[r2SCAN+rVV10 on rev-vdW-DF2 geometries] bare Co(0001) surface, ordered monolayer of the phosphonic acid C4H11O3P (R-PO(OH)2 → RPO3* + H2, R = butyl), 4.76 molecules/nm², 1 per cell (remark: not checked against measurements; uncertain by about 0.2 μB): change in the ferromagnetic slab's spin magnetic moment on monolayer formation = 0.8 μB per molecule